Computed values

We ran DD-RSH-CAM on Ta_Si in tetragonal hafnium silicate (I4₁/amd) and found that its nearest-neighbour Ta–O distance, charge state +1 is 1.80 angstrom, its off-center displacement of Ta (charge state +1) is 0.00 angstrom, its nearest-neighbour Ta–O distance, charge state 0 is 1.86 angstrom, its off-center displacement of Ta (charge state 0) is 0.00 angstrom, its nearest-neighbour Ta–O distance, charge state -1 is 1.91 angstrom and its off-center displacement of Ta (charge state -1) is 0.00 angstrom.
We ran DD-RSH-CAM on Ta_Zn in ordered inverse spinel zinc orthostannate (P4₁22) (Wyckoff 4a site, 6-fold coordinated by O, mean neighbour distance 2.13 Å) (remark: this charge state isn't settled) and found that its nearest-neighbour Ta–O distance, charge state +3 is 1.90 angstrom, its off-center displacement of Ta (charge state +3) is 0.05 angstrom, its nearest-neighbour Ta–O distance, charge state +2 is 2.00 angstrom and its off-center displacement of Ta (charge state +2) is 0.02 angstrom.